Computed values

Q: What does DFT-PBEsol give for AuSb (space group Fm-3m)?
A: The electronic MFP λ_e (T = 300 K) is 7.550 nm.